Computed values

transition-state theory on rev-vdW-DF2//r2SCAN+rVV10 gives tetrakis(dimethylamido)titanium adsorbed on a full inhibitor layer of aniline (bound by aniline + OH* → C6H6N* + H2O; 2.7 per nm²), less one molecule per cell, on amorphous TiO2 surface with an OH density of 4.1 nm⁻² (1.46 nm² cell) (remark: not checked against measurements; one patch of a glass that a learned potential made; with estimated vibrations) an Arrhenius desorption activation energy of the intact molecule at 250 °C of 1.20 eV, a log10 of the rate constant for non-dissociative desorption in s⁻¹ at 150 °C of 7.0, a log10 of the rate constant for non-dissociative desorption in s⁻¹ at 250 °C of 9.8 and a log10 of the rate constant for non-dissociative desorption in s⁻¹ at 350 °C of 11.6.
LAK on r2SCAN geometries predicts that a metal with a share of the trapped electrons at interstitial H (charge -1; with two electrons trapped on metals) in melt-quenched amorphous InGaZnO4 (quench rate 270 K/ps) (remark: such values missed their lab check; a learned potential made the glass; most sites may ionize in a larger cell; some sites include a lasting rearrangement of the glass; most sites are probably less stable than at charge +1) has an average absolute value of e²qQ/h (C_Q) for ⁶⁷Zn at 7 such sites occupied by zinc of 21.3 MHz, a ⁶⁷Zn C_Q magnitude (min of 7 Zn sites) of 9.4 MHz, a greatest magnitude of C_Q = e²qQ/h for ⁶⁷Zn among 7 sites where the species is Zn of 29.3 MHz and a 1σ scatter of absolute ⁶⁷Zn C_Q values over 7 sites occupied by Zn of 6.6 MHz.
LDA gives calcium-doped wurtzite ZnO (8.33% of cation sites) ((0001) film at +2% biaxial strain, one quasi-random Zn44Ca4O48 cell) (remark: the same calculation in r2SCAN+rVV10 missed its lab check) a high-frequency relative permittivity ε_∞ perpendicular to c of 4.77 and an optical dielectric constant along the c-axis of 4.78.
rev-vdW-DF2 gives S-substitutional C in freestanding ML 1T-HfS2 a favoured charge state q for E_F in the middle of the gap of 0.00 e.
LDA gives anatase (TiO2)_8 containing 1 substitutional Si at Ti positions ((101) film at 0% biaxial strain, space group P-42m, the ideal anatase cell's axes, single domain at 0 K and fixed strain) (remark: the same calculation in r2SCAN+rVV10 missed its lab check) an out-of-plane dielectric constant between fields of ±1 MV/cm of 37.2, an induced OOP polarization at 1 MV/cm (dielectrically stiffer sense) of 3.20 μC/cm2 and an out-of-plane energy storage density at 1 MV/cm (stiffer polarity) of 1.59 J/cm³.
HISS gives the F-for-O substitution in amorphous In-Zn oxide with 1 In to every 3 Zn (at an O site originally bonded to Zn at 1.97 Å, Zn at 1.99 Å, Zn at 2.06 Å, In at 2.22 Å) (remark: a learned potential made the glass; not checked against measurements; one site in one model) a transition level (+1/-1) below E_c of -1.62 eV.
LC-ωPBE-D3(BJ)/SMD//B3LYP-D4 with no outer waters gives the aqueous equilibrium [Hg(H2O)6]²⁺ + C3H3N2⁻ ⇌ [Hg(C3H4N2)(OH)(H2O)]⁺ + 4 H2O (ligand, in any protonation state: imidazole) (remark: the same calculation in ωB97M-V/SMD missed its lab check; the method's mean absolute error on like measurements is 8.8 log units) a common logarithm of the equilibrium binding constant at 25 °C of 35.2.
HSE06-D3(BJ)//r2SCAN+rVV10 predicts that the reaction ethanedithiol → C2H5S2* + H* (by S-H scission, opening one of the surface's Si-O bonds; ethanedithiol = 1,2-ethanedithiol) on methylated amorphous SiO2 (a model of SiOCH), with 2.8 Si-CH3 and 1.4 OH per nm² (1.45 nm² cell) (remark: not checked against measurements; one patch of a glass that a learned potential made; the slab may have a lower form) has an energy change of reaction from isolated reactants to adsorbed products of -0.56 eV.
r2SCAN with HSE06 band edges predicts that a N interstitial defect in CuAu-I GaAlAs2 (an ordered alloy, in the growth that favours it most, with chemical potentials relative to the elements of -2.01 eV for N) (remark: a lower state may be missing; not checked against measurements) has a formation energy in the +1 charge state with the Fermi level at the valence band maximum of 3.66 eV, a formation energy in the 0 charge state with the Fermi level at the valence band maximum of 3.78 eV, a formation energy in the -1 charge state with the Fermi level at the valence band maximum of 4.73 eV, a formation energy in the -3 charge state with the Fermi level at the valence band maximum of 8.80 eV and a formation energy with the Fermi level at midgap of 3.78 eV.
LAK on r2SCAN geometries predicts that an O atom (bonded to 1 Ga and 2 Zn; to 1 Ga and 3 Zn without the defect; 3.75 Å from the defect) at an O vacancy holding two H (charge 0; as two H on metals; the missing O was bonded to 1 Ga and 3 Zn; nearest metals Zn at 2.0 Å, Zn at 2.1 Å, Ga at 2.6 Å, Zn at 2.8 Å and Zn at 3.3 Å) in amorphous In-Ga-Zn oxide (In:Ga:Zn = 1:3:6) (remark: such values missed their lab check; a learned potential made the glass) has a C_Q(¹⁷O) of 4.79 MHz.
r2SCAN + SOC predicts that hexagonal Ca2Ni12As7 (P-6, #174) (r2SCAN structure) has an average Fermi velocity of 2.38 ×10⁵ m/s.
r2SCAN+rVV10 gives aniline adsorbed on chlorinated monoclinic HfO2(-111), with 2.3 terminal Cl and 6.9 bridging Cl per nm² (coverage 0.76 per nm², intact) (remark: not checked against measurements) an energy of adsorption, negative when adsorption is favorable of -0.66 eV.